Calculated properties

Formula; System; Method; Remark; Mean bond length of O bound to 2 cations (at the face with the higher vacuum level) [Å]; Mean Bader charge of O bound to 2 cations (at the face with the higher vacuum level) [e]; Mean bond length of O bound to 3 cations (at the face with the higher vacuum level) [Å]; Mean Bader charge of O bound to 3 cations (at the face with the higher vacuum level) [e]; Mean bond length of O bound to 4 cations (at the face with the higher vacuum level) [Å]; Mean Bader charge of O bound to 4 cations (at the face with the higher vacuum level) [e]
free-standing (001) slab of monoclinic (P21/c) Hf0.5Zr0.5O2 with 6 cation layers; clean slab, biaxial strain ε = -1.5%, Hf planes alternating with Zr planes; r2SCAN+rVV10; not checked against measurements; 2.02; -1.27; 2.06; -1.28; 2.23; -1.36